First-principles data

low-density a-InGaZnO₄ (ρ = 4.75 g/cm³), Ga atom (bonded to 4 O; 3.74 Å from the defect) at interstitial H (charge -1; as a hydroxyl; nearest metals Zn at 2.6 Å, In at 2.8 Å, In at 2.8 Å, Zn at 2.9 Å and Zn at 3.1 Å) / r²SCAN (remark: not checked against measurements; a learned potential made the glass; it may ionize in a larger cell; metals trap two of the electrons, and in HSE06 such forms are almost never as stable as charge +1; without the cell's charged background, about 0.2 eV higher per unit of positive charge; with the core hole its sign may differ) / initial-state contribution to the Ga 1s binding energy shift from the average over Ga atoms in the defect-free film -0.05 eV / Ga 1s binding energy shift in the initial-state approximation, relative to the same atom without the defect -0.03 eV
amorphous In-Ga-Zn-O (In:Ga:Zn = 5:1:6), Ga atom (bonded to 4 O; 3.09 Å from the defect) at interstitial H (charge -1; as H on metal; nearest metals Zn at 1.7 Å, In at 2.0 Å, In at 2.6 Å, Zn at 3.0 Å and Ga at 3.1 Å) / r²SCAN (remark: not checked against measurements; a learned potential made the glass; usually not the lowest form at this charge; without the cell's charged background, about 0.2 eV higher per unit of positive charge; with the core hole its sign may differ) / initial-state contribution to the Ga 1s binding energy shift from the average over Ga atoms in the defect-free film 0.61 eV / Ga 1s binding energy shift in the initial-state approximation, relative to the same atom without the defect 0.19 eV
amorphous In-Ga-Zn-O (In:Ga:Zn = 2:1:2), Ga atom (bonded to 5 O; 3.36 Å from the defect) at an O vacancy (charge 0; the missing O was bonded to 2 In and 2 Zn; nearest metals Zn at 1.6 Å, Zn at 1.7 Å, In at 1.9 Å, In at 2.6 Å and Ga at 3.4 Å) / r²SCAN (remark: not checked against measurements; a learned potential made the glass; with the core hole its sign may differ) / initial-state contribution to the Ga 1s binding energy shift from the average over Ga atoms in the defect-free film -0.12 eV / Ga 1s binding energy shift in the initial-state approximation, relative to the same atom without the defect -0.10 eV
amorphous In-Ga-Zn oxide (In:Ga:Zn = 2:1:1), Ga atom (bonded to 4 O; 3.74 Å from the defect) at an O vacancy (charge 0; the missing O was bonded to 1 Ga and 2 Zn; nearest metals Ga at 1.6 Å, Zn at 1.6 Å, Zn at 2.8 Å, Zn at 3.0 Å and Zn at 3.3 Å) / r²SCAN (remark: not checked against measurements; a learned potential made the glass; with the core hole its sign may differ) / initial-state contribution to the Ga 1s binding energy shift from the average over Ga atoms in the defect-free film -0.24 eV / Ga 1s binding energy shift in the initial-state approximation, relative to the same atom without the defect 0.00 eV
a-Ga₂O₃, Ga atom (neighbours O at 1.88, 1.88, 1.89, 1.94 and 2.20 Å; nearest metal Ga at 3.05 Å; 3.13 Å from the defect) at interstitial H (charge +1; as a hydroxyl; nearest metals Ga at 2.3 Å, Ga at 2.4 Å, Ga at 2.5 Å, Ga at 2.7 Å and Ga at 3.1 Å) / r²SCAN (remark: not checked against measurements; a learned potential made the glass; without the cell's charged background, about 0.2 eV higher per unit of positive charge; with the core hole its sign may differ) / initial-state contribution to the Ga 1s binding energy shift from the average over Ga atoms in the defect-free film 0.09 eV / Ga 1s binding energy shift in the initial-state approximation, relative to the same atom without the defect 0.30 eV
amorphous In-Ga-Zn oxide (In:Ga:Zn = 2:1:3), Ga atom (bonded to 4 O; 3.95 Å from the defect) at an O vacancy holding two H (charge +2; as one H on metal and a hydroxyl; the missing O was bonded to 1 In and 3 Zn; nearest metals Zn at 1.7 Å, Zn at 2.2 Å, Zn at 2.2 Å, In at 2.5 Å and Zn at 3.0 Å) / r²SCAN (remark: not checked against measurements; a learned potential made the glass; without the cell's charged background, about 0.2 eV higher per unit of positive charge; with the core hole its sign may differ) / initial-state contribution to the Ga 1s binding energy shift from the average over Ga atoms in the defect-free film 0.30 eV / Ga 1s binding energy shift in the initial-state approximation, relative to the same atom without the defect -0.03 eV
amorphous In-Ga-Zn oxide (In:Ga:Zn = 1:2:1), Ga atom (bonded to 5 O; 3.82 Å from the defect) at interstitial H (charge -1; as H on metal; nearest metals Zn at 1.6 Å, In at 2.2 Å, Ga at 2.2 Å, Ga at 3.3 Å and Zn at 3.6 Å) / r²SCAN (remark: not checked against measurements; a learned potential made the glass; usually not the lowest form at this charge; includes a lasting rearrangement of the glass; without the cell's charged background, about 0.2 eV higher per unit of positive charge; with the core hole its sign may differ) / initial-state contribution to the Ga 1s binding energy shift from the average over Ga atoms in the defect-free film -0.05 eV / Ga 1s binding energy shift in the initial-state approximation, relative to the same atom without the defect 0.21 eV
amorphous In-Ga oxide (In:Ga = 1:1), Ga atom (neighbours O at 1.82, 1.83, 1.84 and 1.89 Å; nearest metal Ga at 2.99 Å), defect-free, quenched sample 1 / r²SCAN (remark: not checked against measurements; a learned potential made the glass) / initial-state contribution to the Ga 1s binding energy shift from the average over Ga atoms in the defect-free film -0.01 eV
amorphous In-Ga-Zn-O (In:Ga:Zn = 1:1:2), Ga atom (bonded to 4 O; 3.36 Å from the defect) at an O vacancy (charge +2; the missing O was bonded to 2 In and 2 Zn; nearest metals Zn at 2.0 Å, In at 2.4 Å, In at 2.4 Å, Zn at 3.0 Å and Ga at 3.4 Å) / r²SCAN (remark: not checked against measurements; a learned potential made the glass; includes a lasting rearrangement of the glass; without the cell's charged background, about 0.2 eV higher per unit of positive charge; with the core hole its sign may differ) / initial-state contribution to the Ga 1s binding energy shift from the average over Ga atoms in the defect-free film 0.20 eV / Ga 1s binding energy shift in the initial-state approximation, relative to the same atom without the defect 0.08 eV
amorphous Ga-Zn-O with Ga:Zn = 1:2, Ga atom (bonded to 4 O; 3.47 Å from the defect) at an O vacancy (charge 0; the missing O was bonded to 2 Ga and 1 Zn; nearest metals Ga at 1.6 Å, Ga at 1.6 Å, Zn at 2.9 Å, Zn at 3.4 Å and Zn at 3.4 Å) / r²SCAN (remark: not checked against measurements; a learned potential made the glass; includes a lasting rearrangement of the glass; with the core hole its sign may differ) / initial-state contribution to the Ga 1s binding energy shift from the average over Ga atoms in the defect-free film -0.15 eV / Ga 1s binding energy shift in the initial-state approximation, relative to the same atom without the defect -0.41 eV
amorphous In-Ga-Zn-O (In:Ga:Zn = 1:3:2), Ga atom (neighbours O at 1.83, 1.84, 1.88 and 1.88 Å; nearest metal Zn at 2.85 Å), defect-free quenched configuration #1 / r²SCAN (remark: not checked against measurements; a learned potential made the glass) / initial-state contribution to the Ga 1s binding energy shift from the average over Ga atoms in the defect-free film 0.14 eV
amorphous Ga-Zn oxide (Ga:Zn = 2:1), Ga atom (neighbours O at 1.81, 1.84 and 1.92 Å; H at 1.57 Å; nearest metal Zn at 2.94 Å; 1.57 Å from the defect) at an O vacancy holding one H (charge -1; as H on metal; the missing O was bonded to 2 Ga and 1 Zn; nearest metals Ga at 1.4 Å, Zn at 1.5 Å, Ga at 2.1 Å, Zn at 3.1 Å and Ga at 3.3 Å) / r²SCAN (remark: not checked against measurements; a learned potential made the glass; metals trap two of the electrons, and in HSE06 such forms are almost never as stable as charge +1; without the cell's charged background, about 0.2 eV higher per unit of positive charge; with the core hole its sign may differ) / initial-state contribution to the Ga 1s binding energy shift from the average over Ga atoms in the defect-free film -0.36 eV / Ga 1s binding energy shift in the initial-state approximation, relative to the same atom without the defect -0.27 eV